DFT results

compound	space group	theory	result
TlCu6O8I	Fm-3m	r²SCAN	imaginary part of the dielectric constant due to interband transitions at 3 eV 6.0; imaginary part of the dielectric constant due to interband transitions at 5 eV 5.0
Pd3Ag4Au4	Amm2	r²SCAN	imaginary part of the dielectric constant due to interband transitions at 0.5 eV 91; imaginary part of the dielectric constant due to interband transitions at 0.75 eV 47; imaginary part of the dielectric constant due to interband transitions at 1 eV 24; imaginary part of the dielectric constant due to interband transitions at 1.25 eV 17; imaginary part of the dielectric constant due to interband transitions at 1.5 eV 16; imaginary part of the dielectric constant due to interband transitions at 2 eV 14
Cu6Au2Ge	P2/m	r²SCAN	imaginary part of the dielectric constant due to interband transitions at 3 eV 8.8; imaginary part of the dielectric constant due to interband transitions at 5 eV 5.7
Au2Sn	Pnma	r²SCAN	imaginary part of the dielectric constant due to interband transitions at 0.5 eV 113; imaginary part of the dielectric constant due to interband transitions at 0.75 eV 71; imaginary part of the dielectric constant due to interband transitions at 1 eV 57; imaginary part of the dielectric constant due to interband transitions at 1.25 eV 49; imaginary part of the dielectric constant due to interband transitions at 1.5 eV 38; imaginary part of the dielectric constant due to interband transitions at 2 eV 23